DFT results

Compound & Space group & System & Functional & Average nearest-neighbor distance ⟨d$_{NN}$⟩ [Å] & Film thickness t from the outermost nuclear positions [Å] & Shortest nearest-neighbor distance [Å] \\
\hline
strontium boride (SrB$_6$) & Pm$\bar{3}$m & (110)-oriented surface, d$_{slab}$ = 14.8 Å & r²SCAN & 1.881 & 13.54 & 1.610 \\
Pd2GeSi & Pmn21 & (100) surface, 5.2 Å film & PBEsol & 2.411 & 3.331 & 2.368 \\
MoReS2Te2 & Imm2 & (110) surface, 5.0 Å film & PBEsol & 2.450 & 3.729 & 2.298 \\
WC-type NbN & P-6m2 & (11-20) surface, 7.4 Å film & PBE & 2.144 & 5.719 & 2.053 \\